## MnScAs (#189), double counting: fixed, kelvin: 600
PBEsol+DMFT at 600 K with a fixed double counting, paramagnetic results
gap in the paramagnetic DMFT spectral function: 0.0 eV
largest long-lived local moment along one axis in paramagnetic DMFT: 2.8 Bohr magnetons
largest instantaneous local magnetic moment along one axis from DMFT: 3.14 Bohr magnetons